Simulation summary

Q: What does LAK give for rhombohedral LaLuFe2O6 in #155 (remark: doubtful: it includes the strain energy of another functional's geometry)?
A: The enthalpy of mixing ΔH_mix from the R-3c end members LaFeO3 and LuFeO3 is 13.80 meV atom⁻¹.